First-principles data

SevenNet-0 (machine-learned potential) gives Fe4C2AsCl (space group P-6m2) (remark: without LO-TO splitting) a maximum zone-center phonon frequency (no LO-TO splitting) of 512 1/cm.

rev-vdW-DF2 gives PbGe2SnTe5 (space group P3m1) a cell length a of 4.274 Å, a unit cell dimension c of 17.21 Å, a calculated density of 6.763 g/cc, a mean nearest-neighbour distance of 2.969 Å, a minimum first-shell distance around Pb of 3.038 Å and a longest Pb–X distance (X = first-shell neighbor) of 3.038 Å.

PBE gives Pb3HfZr2O9 (space group Cmmm) a formation enthalpy of -2.5 eV/atom.

r2SCAN gives Sc2In2GaN5 (space group Cm) a theoretical E_g of 2.1 eV.

PBE+D3 predicts that InBAsSb (space group Pmm2) has a DOS near E_F (about ±0.2 eV) of 0.418 states/eV per atom and an average Fermi velocity of 6.533 10⁵ m/s.

LDA predicts that Zn2AsBr (space group R3m) has a V/N of 24 Å3/atom.

PBEsol predicts that TaVO4 (space group Pmn21) has a calculated density of 7.493 g/cc, a mean nearest-neighbour distance of 1.914 Å, a cell length a of 3.007 Å, a b of 9.349 Å, a unit cell dimension c of 4.666 Å and an average of the 6 shortest interatomic distances from the V site of 1.990 Å.

WC gives a sheet of WSSe (+0.75% biaxial strain in its plane) a theoretical direct gap E_g,dir of 1.736 eV.

LDA (VWN) gives PbSnO2 (space group P4mm) a theoretical E_g of 0.6 eV.

LDA gives Mn2FeCo (space group Pmm2) (remark: doubtful) a V/N of 10 Å3/atom.

PBE gives YScInN3 (space group Cmmm) (remark: doubtful) a hole effective mass (harmonic mean over directions) of 0.281 m_e.

WC gives Y2ScInN4 (space group R3m) an electron effective mass of 0.35 m_e.